DFT results

DLPNO-CCSD(T)/CBS//B3LYP-D4 plus ωB97M-V/SMD solvation gives the aqueous cleavage of the Si-Si bond of Si(OH)3-SiH2BH3⁻ (a cluster model of boron-doped silicon) by HF (3 further explicit waters, etchant at 1 mol/L, associative path) (remark: this method missed its lab check) a Gibbs energy of the reactant complex relative to the separated reactants (25 °C) of 20.3 kJ/mol, a Gibbs energy of the first transition state relative to the separated reactants (Si-F forms, 25 °C) of 102.8 kJ/mol, a Gibbs energy of the intermediate relative to the separated reactants (adduct, 25 °C) of 73.2 kJ/mol, a Gibbs energy of the second transition state relative to the separated reactants (Si-Si breaks and 2 H transfers, 25 °C) of 180.0 kJ/mol and a Gibbs energy of the product complex relative to the separated reactants (25 °C) of -122.4 kJ/mol.

r2SCAN+rVV10//rev-vdW-DF2 predicts that an adlayer of EtCp on Ru(0001) (1.02 nm² cell) (remark: not checked against measurements) has a mean formation energy per adsorbate (1.0 per nm², against CH4(g) and H2(g)) of 5.09 eV, a mean formation energy per adsorbate (2.0 per nm², against CH4(g) and H2(g)) of 5.37 eV, a mean formation energy per adsorbate (2.9 per nm², against CH4(g) and H2(g)) of 5.56 eV and a mean formation energy per adsorbate (3.9 per nm², against CH4(g) and H2(g)) of 6.28 eV.

r2SCAN-D4//ωB97X-D3(BJ) predicts that the gas-phase dissociative electron attachment e⁻ + AlMe(NMe2) → Al(NMe2) + CH3⁻ (remark: not checked against measurements) has a thermochemical threshold energy at 0 K of 1.90 eV.

ωB97M-V//ωB97X-D3(BJ) gives the reactant complex of the gas-phase abstraction Ru(C6H6)(chd) + H → Ru(cyclo[CH2CHCHCHCHCH])(C6H6) + H2 (doublet; chd: 1,3-cyclohexadiene) (remark: not checked against measurements) an enthalpy at 298 K relative to the separated reactants of -77.1 kJ/mol.

HSE06-D3(BJ)//r2SCAN+rVV10 gives the reaction Cl* + AsH3 → AsH2* + HCl on Cl-passivated Si(100)-2×1 with each dimer atom bonded to one Cl (1.18 nm² cell) (remark: not checked against measurements) a reaction energy (from the separated reactants to the separated products) of 0.17 eV.

HSE gives W at the Si position in 4H-SiC (4H polytype, charge -1, spin 3/2, on the hexagonal site of Si, about C3v symmetry, nucleus: C with 4 Si at 1.88 to 1.91 Å, 4.74 Å from the atom with the most spin, mean of 3 alike) an isotropic ¹³C hyperfine coupling a of 11.5 MHz, an axial ¹³C hyperfine coupling b (A∥ = a + 2b) of 0.58 MHz, a net spin on the atom (in its Voronoi cell) of 0.021 electrons, a net s spin on the atom (in its PAW sphere) of 0.005 electrons and a net p spin on the atom (in its PAW sphere) of 0.008 electrons.

DD-PBE0 gives interstitial O in amorphous In-Ga-Zn-O with an In:Ga:Zn atomic ratio of 5:1:6 (at a site where it rests at charge 0 as a peroxide ion, with O bonded to In at 2.20 Å, In at 2.28 Å, In at 2.55 Å, and O bonded to In at 2.23 Å, In at 2.28 Å, Zn at 2.40 Å) (remark: a learned potential made the glass; not checked against measurements, and a related check on crystals missed; one site in one model; includes a lasting rearrangement of the glass) a transition level below conduction band (0/-2) of 1.03 eV and a transition level above valence band (0/-2) of 1.93 eV.

PBEsol ΔSCF on r2SCAN+rVV10 geometries predicts that a C atom (bonded to 3 H and Si; one of 3 alike) of intact adsorbed SiHMe3 on clean α-Al<sub>2</sub>O<sub>3</sub>(0001) surface (coverage 0.73 per nm²) (remark: its lab check passed, but had no case like this; at best metastable, as a reacted form is lower) has a core-level C 1s binding energy (from the vacuum level of the adsorbate-free surface, calibrated to one measured line) of 289.62 eV.

r²SCAN gives an O atom (bonded to 1 Ga and 3 Zn; 3.99 Å from the defect) at an O vacancy holding two H (charge 0; as two H on metals; the missing O was bonded to 3 In and 1 Zn; nearest metals In at 1.8 Å, Zn at 2.0 Å, In at 2.2 Å, In at 2.6 Å and Ga at 3.5 Å) in amorphous-phase InGaZnO<sub>4</sub> (remark: such values missed their lab check; a learned potential made the glass; includes a lasting rearrangement of the glass) a quadrupole coupling C_Q of ¹⁷O of -3.50 MHz and a field-gradient asymmetry η of 0.50.

LAK on r2SCAN geometries predicts that an In atom (bonded to 4 O; to 5 O without the defect; 3.03 Å from the defect) at an O vacancy holding two H (charge +2; as one H on metal and a hydroxyl; the missing O was bonded to 2 In, 1 Ga and 1 Zn; nearest metals Ga at 1.9 Å, Zn at 2.4 Å, In at 2.7 Å, In at 3.0 Å and In at 3.7 Å) in amorphous In-Ga-Zn oxide (In:Ga:Zn = 3:2:1) (remark: such values missed their lab check, which had only other elements; a learned potential made the glass) has a quadrupole coupling C_Q of ¹¹⁵In of -193 MHz.

r2SCAN-D4/SMD//B3LYP-D4 with 12 explicit outer waters gives the formation of [Pd(NH<sub>3</sub>)<sub>2</sub>(H<sub>2</sub>O)<sub>2</sub>]²⁺ from [Pd(NH<sub>3</sub>)(H<sub>2</sub>O)<sub>3</sub>]²⁺ and NH<sub>3</sub> in aqueous solution with release of H<sub>2</sub>O (remark: the same calculation in ωB97M-V/SMD missed its lab check; the method's mean absolute error on like measurements is 1.9 log units) a log10 of the binding constant at 25 °C of 9.0.

RPBE on rescaled r2SCAN geometries gives a freestanding nanowire (growth direction [111], diameter 0.42 nm) of cubic CoSi [P2<sub>1</sub>3, No. 198] (10 atoms per repeat, as Co5Si5) (remark: not checked against measurements; partly reconstructed from the ideal cut) an excess energy over the bulk crystal (0 K) of 1.380 eV/atom and an excess energy per nominal surface area (0 K) of 2.14 J/m².

PBEsol on r2SCAN geometries predicts that substitutional titanium on an ruthenium site in a-Ru<sub>37</sub>Ta<sub>37</sub>N<sub>26</sub> (mean over sites) (remark: not checked against measurements; a learned potential made the glass; some hops differ from the host atom's; only 1 site gave a value; sites were chosen for an easy hop of the host's atom) has a binding energy to a neighbouring Ru vacancy (positive if they attract) of 0.13 eV and an activation energy of the vacancy hop relative to Ru's own (barrier difference less binding) of -1.55 eV.

HSE06 on r2SCAN+rVV10 geometries predicts that defective TiO<sub>2</sub> (structure type α-PbO<sub>2</sub>) with 1 O missing and 1 Ti substituted by Ba in 16 f.u. (lowest arrangement found, stress-free, space group P1) (remark: not checked against measurements; the α-PbO2-type cell is partly reconstructed; the α-PbO2-type cell's phonons weren't tested) has a calculated band gap of 4.09 eV.

binary-encounter-Bethe (BEB) theory on Hartree-Fock orbitals with an ωB97M-V threshold predicts that gaseous Ir(SiH3) (name: (silyl)iridium) (remark: not checked against measurements; Hartree-Fock's electronic state may differ from DFT's) has an electron-impact ionization rate coefficient (Maxwellian electrons, kT = 2 eV) of 5.4e-16 m³/s, an electron-impact ionization rate coefficient (Maxwellian electrons, kT = 3 eV) of 3.8e-15 m³/s, an electron-impact ionization rate coefficient (Maxwellian electrons, kT = 5 eV) of 2.1e-14 m³/s and an electron-impact ionization rate coefficient (Maxwellian electrons, kT = 10 eV) of 9.6e-14 m³/s.

HSE06 on r2SCAN+rVV10 geometries gives polar orthorhombic (Pca21) HfO2 with Ba on 3.12% of the cation sites and compensating vacancies on 1.56% of the O sites (clamped to the polar phase's (111) plane at -2% biaxial strain, in its own lowest orientation, one quasi-random Hf31BaO63 cell) (remark: not checked against measurements) a highest filled level relative to the polar Pca21 film's (aligned at the anions) of 0.00 eV and a lowest empty level relative to the polar Pca21 film's (aligned at the anions) of 0.00 eV.

HSE06 on r2SCAN+rVV10 geometries predicts that a coherent rutile TiO<sub>2</sub>/SnO<sub>2</sub> multilayer with periodic (100) stacking (2 and 1 cation planes in turn, stress-free, space group Pnn2) (remark: not checked against measurements; the rutile cell can't hold a distortion that may lower it) has a calculated band gap of 3.60 eV.

r2SCAN-D4//ωB97X-D3(BJ) gives the gas-phase electron-impact dissociative ionization Mo(CO)2(N2) + e⁻ → N2⁺ + Mo(CO)2 + 2e⁻ (remark: not checked against measurements; a ground state's spin is unsure) a thermochemical threshold energy at 0 K of 17.07 eV.

CCSD(T)//ωB97X-D3(BJ) gives gaseous RuCl2Br (name: bromodichlororuthenium) (remark: not checked against measurements) a vertical ionization energy of 9.46 eV, a vertical electron affinity of 3.06 eV, an adiabatic electron affinity of 3.79 eV and an anion vertical detachment energy of 4.18 eV.

r2SCAN+rVV10 predicts that an inhibitor layer of pyridine (bound by pyridine → pyridine*) on amorphous HfO<sub>2</sub> surface bearing 6.7 OH groups per nm² (1.19 nm² cell) (remark: this method missed its lab check on layers' densities and losses; one more molecule would fit; one patch of a glass that a learned potential made; this layer may not form) has a saturation coverage (until sites run out or further molecules gain over 0.5 eV less than the first) of 1.7 molecules per nm².

r²SCAN predicts that a Ga atom (bonded to 5 O; 2.52 Å from the defect) at interstitial H (charge +1; as a hydroxyl; nearest metals Ga at 2.4 Å, Ga at 2.5 Å, In at 2.5 Å, In at 2.6 Å and Ga at 3.1 Å) in amorphous In-Ga oxide (In:Ga = 1:1) (remark: not checked against measurements; a learned potential made the glass; without the cell's charged background, about 0.2 eV higher per unit of positive charge; with the core hole its sign may differ) has an initial-state Ga 1s binding-energy shift (relative to its element's mean in the defect-free film) of 0.13 eV and an initial-state Ga 1s binding-energy shift (relative to the same atom without the defect) of 0.17 eV.

RPBE ΔSCF on r2SCAN+rVV10 geometries gives a surface Rh atom (bonded to H and 9 Rh; level with the adsorbate-free surface's top heavy atom; one of 2 alike) beside reacted AlHMe2 (split into C2H6Al (on Rh) and H (on Rh)) on clean Rh(111) (coverage 1.01 per nm²) (remark: its lab check passed, but had no case like this; other products may be lower) a core-level Rh 3d5/2 binding energy (from the Fermi level, calibrated to one measured line) of 306.80 eV and a core-level Rh 3d5/2 binding-energy shift (relative to the substrate's own line) of -0.42 eV.

r²SCAN gives P at the B position in cubic BN [F-43m, No. 216] (neutral) a displacement of P from the lattice site of 0.31 Å.

ωB97M-V//ωB97X-D3(BJ) predicts that gas-phase fragmentation of the GeHFCl⁻ anion to F⁻ and neutral GeHCl (remark: not checked against measurements) has a dissociation energy at 0 K of 3.30 eV.

transition-state theory on HSE06-D3(BJ)//r2SCAN+rVV10 gives tricarbonyl(trimethylenemethane)ruthenium adsorbed on a full inhibitor layer of bis(dimethylamino)dimethylsilane (bound by SiMe2(NMe2)2 + H* → SiC4H12N* + C2H7N; 0.7 per nm²) on methylated amorphous SiO2 (a model of SiOCH), with 2.8 Si-CH3 and 1.4 OH per nm² (1.45 nm² cell) (remark: not checked against measurements; one patch of a glass that a learned potential made; the slab may have a lower form; with estimated vibrations) a Arrhenius activation energy of molecular desorption (250 °C) of 0.56 eV, a log10 of the rate constant of molecular desorption in s⁻¹ (150 °C) of 10.9, a log10 of the rate constant of molecular desorption in s⁻¹ (250 °C) of 12.2 and a log10 of the rate constant of molecular desorption in s⁻¹ (350 °C) of 13.0.

harmonic transition-state theory on RPBE//rev-vdW-DF2 gives the reaction H2* + Cl* → HCl* + H* on Ir(111) precovered with 5.8 I per nm² (1.03 nm² cell) (remark: an adsorbed state may be short-lived; only a state on top of the layer, and a chemisorbed one may have been missed) a log10 of the forward rate constant in s⁻¹ (200 °C, per site at unit coverages) of 3.4, a log10 of the forward rate constant in s⁻¹ (300 °C, per site at unit coverages) of 4.6 and a log10 of the forward rate constant in s⁻¹ (400 °C, per site at unit coverages) of 5.4.

LAK on r2SCAN geometries gives a Zn atom (bonded to 5 O at 1.98 to 2.17 Å) in amorphous In-Ga-Zn-O (In:Ga:Zn = 5:1:3) (defect-free, quenched sample 2) (remark: such values missed their lab check; a learned potential made the glass) a quadrupole coupling C_Q of ⁶⁷Zn of 19.4 MHz.

r²SCAN predicts that Cu substituting for Si at the (211) twin boundary in C11b WSi2 (substituting for Si 1.2 Å from the boundary plane, one solute atom per 0.85 nm²) (remark: not checked against measurements) has a segregation energy from a substitutional site in bulk WSi2 (negative if bound) of -0.53 eV.

scalar-relativistic MP2 gives a pair of neutral Na and Xe atoms in vacuum (lowest electronic state found, classical scattering by the repulsive part of the potential, by centre-of-mass energy) (remark: not checked against measurements) a momentum-transfer cross section (at 100 eV) of 3.91 Å², a momentum-transfer cross section (at 300 eV) of 2.27 Å² and a momentum-transfer cross section (at 1000 eV) of 1.13 Å².

r2SCAN+rVV10 gives Ba-doped polar orthorhombic HfO<sub>2</sub> (Pca2₁) with Ba on 6.25% of cation sites and charge-compensating vacancies on 3.12% of O sites (stress-free, one quasi-random Hf30Ba2O62 cell) (remark: not checked against measurements) a lattice constant a of 5.278 Å, a lattice constant b of 5.013 Å and a lattice constant c of 5.103 Å.

GGA-PBEsol gives orthorhombic Lu<sub>2</sub>Ni<sub>2</sub>Al [Immm, No. 71] (r2SCAN structure, axes a < b < c) a ballistic conductance per area (across the (111) plane) of 0.613 ×10¹⁵ S/m².

LAK + Landauer transport predicts that an interstitial H solute at the (101) twin grain boundary in C54-type TiSi<sub>2</sub> (1.24 solute atoms per nm², with a the shortest axis and c the longest) (remark: the same calculation in r2SCAN missed its lab check on pure metals' clean boundaries; the solute hardly binds there; the solute's site lies off the boundary plane; may not be converged) has a specific resistance added to the clean boundary's of 0.103 fΩ m², a specific resistance of 1.07 fΩ m², a mean electron reflection probability of 40.9 % and a Landauer conductance per area of 0.3827 ×10¹⁵ S/m².